Simulation summary

1. VNi<sub>3</sub> intermetallic in Pmmn: r2SCAN meta-GGA enthalpy of formation -0.2 eV atom⁻¹
2. Pt<sub>2</sub>TeSCl<sub>4</sub> in P1: vdW-DF2 enthalpy of formation -0.6 eV atom⁻¹
3. MnVSn<sub>2</sub>Se<sub>8</sub> (manganese vanadium tin selenide) in P-1: r2SCAN meta-GGA (remark: not the ground state; doubtful: it includes the strain energy of another functional's geometry) enthalpy of formation -0.5 eV atom⁻¹
4. Y<sub>2</sub>CoNi<sub>3</sub>Si<sub>2</sub>Ge<sub>2</sub> in I2<sub>1</sub>2<sub>1</sub>2<sub>1</sub>: r2SCAN meta-GGA enthalpy of formation -0.8 eV atom⁻¹
5. Co<sub>2</sub>Ni<sub>3</sub>Si<sub>10</sub> (cobalt nickel silicide) in I4/mmm: PET-OMat-S (machine-learned potential) enthalpy of formation -0.4 eV atom⁻¹
6. SiGeBi2Te6 in P31m: BEEF-vdW enthalpy of formation -0.2 eV atom⁻¹
7. Ba4Sn2Bi5 in P2/m: r2SCAN+rVV10+SOC (remark: doubtful: it includes the strain energy of another functional's geometry) enthalpy of formation -0.8 eV atom⁻¹
8. Pd<sub>5</sub>Cu<sub>4</sub> intermetallic in I4/mmm: r2SCAN+SOC (remark: doubtful: it includes the strain energy of another functional's geometry) enthalpy of formation -0.1 eV atom⁻¹
9. PdCu8 in I4/mmm: r2SCAN meta-GGA enthalpy of formation 0.0 eV atom⁻¹
10. PbCdSn2S4 in Pm, sheet, 1 layer: HSE06 hybrid DFT (remark: doubtful: it includes the strain energy of another functional's geometry) enthalpy of formation -0.4 eV atom⁻¹
11. BaSiTe3 in P-1: HSE06 hybrid DFT enthalpy of formation -0.9 eV atom⁻¹
12. Ir4CuAuZn6 in C2/m: r2SCAN meta-GGA enthalpy of formation -0.2 eV atom⁻¹